PBEsol run on TiWO4 (space group Cmmm), (010) surface, 6.9 Å film finished: work function φ = 5.23 eV
r2SCAN run on wurtzite boron phosphide, (10-10) surface, 8.3 Å film finished: E_vac − E_VBM = 5.32 eV
PW91 run on V2YLaO8 (space group I-4m2) finished: ΔE_mix vs. I41/amd YVO4 and I41/amd LaVO4 = 15.29 meV/atom
PW91 run on orthorhombic perovskite cesium lead bromide (remark: doubtful: it includes the strain energy of another functional's geometry) finished: formation energy per atom = -1.43 eV per atom
PBEsol+D3(BJ) run on B6P (space group R-3m), Se substituting for P, 1 in 4 (remark: doubtful) finished: net spin magnetic moment per cell = 0.239 Bohr magnetons, maximum local spin moment = 0.055 Bohr magnetons
PET-OMat-S (machine-learned potential) run on InAg3 (space group C2/m), (100) surface, 10.1 Å film finished: γ_surf = 0.56 J m⁻²
PBE run on WMoIn2As2 (space group C2/m), (100) surface, 18.7 Å film (remark: doubtful: it includes the strain energy of another functional's geometry) finished: γ_surf = 0.13 J m⁻²
PBE0@PBE run on 2H-SiC (space group P63mc), (10-10) surface, 10.7 Å film, hydrogen-capped finished: calculated minimum direct band gap = 4.737 eV [observed: bulk SiC (cubic, F-43m): smallest direct gap 6.0 eV (300 K)]
LDA run on InScO3 (space group R-3) finished: harmonic average of the effective mass of holes over crystal directions = 1.784 m0, arithmetic mean of the Voigt and Reuss shear moduli = 76.04 GPa, VRH Young's modulus = 201.4 GPa, c11 = 322.0 GPa, c12 = 171.4 GPa
SevenNet-l3i5 (machine-learned potential) run on Zn2SeTe (space group R3m) finished: formation energy per atom = -0.57 eV per atom
HSE06@PBE run on zircon-type hafnium silicate, (110) surface, 9.3 Å film finished: E_vac − E_VBM = 9.18 eV
PBEsol run on B2 AgSc (space group Pm-3m) finished: D(E) averaged from about 0.4 eV below to about 0.4 eV above E_F = 1.027 states/eV per atom
HSE06 run on Al2TeSe (space group R3m), sheet, 1 layer (remark: doubtful) finished: conduction band minimum below the vacuum level = 3.41 eV
PBE run on hafnium germanate (space group I41/a), vanadium-on-Hf substitution, 1 in 4 finished: a = 4.860 Å, unit-cell parameter c = 10.43 Å, average distance from the impurity site to the 8 nearest atoms = 2.128 Å, relative change in mean atomic volume = -2.695 %
PBE+D3 run on In2SeS (space group P-6m2), Bi-on-Se substitution (Bi_Se), 1 in 8 (remark: doubtful: it includes the strain energy of another functional's geometry) finished: substitutional energy = 2.04 eV
AM05 run on Zn3CdO4 (space group Pm) finished: average volume per atom = 12.9 Å^3/atom
PBE run on LaSi2TaO8 (space group I-4m2), (100) surface, 3.4 Å film finished: conduction band minimum below the vacuum level = 4.81 eV
r2SCAN run on alpha-tantalum hemicarbide, N-on-C substitution (N_C), 1 in 9 finished: substitutional energy = -0.87 eV
rSCAN run on GST124, freestanding sheet (remark: doubtful) finished: conduction band minimum below the vacuum level = 4.23 eV
r2SCAN+rVV10 run on WMoS4 (space group Pmmn), sheet, 1 layer (remark: doubtful: it includes the strain energy of another functional's geometry) finished: formation energy per atom = -0.95 eV per atom
r2SCAN run on Au2PtAg3 (space group C2) finished: mean bond length at the Ag site for 12-fold coordination = 2.882 Å, mean bond length at the Pt site for 12-fold coordination = 2.879 Å
EAM (force field) run on NiCu (space group Pm-3m) finished: average volume per atom = 12.1 Å^3/atom
r2SCAN run on C49-titanium disilicide, (001) surface, 5.3 Å film finished: D(E) averaged from about 0.2 eV below to about 0.2 eV above E_F = 0.453 states/eV per atom
WC run on Ca2F3Cl (space group R3m), (11-20) surface, 3.9 Å film (remark: doubtful: it includes the strain energy of another functional's geometry) finished: γ_surf = 0.51 J m⁻²